Calculated properties

According to DFT (PBEsol), a (101̄1)-oriented surface of trigonal HgAs₂ in #164 (thickness t = 11.1 Å) has a work function Φ of 4.60 eV.
According to optB88-vdW, a (110)-oriented surface of tetragonal Hf₃TaRh₂ in #123 (thickness t = 4.6 Å) has a work function Φ of 3.60 eV.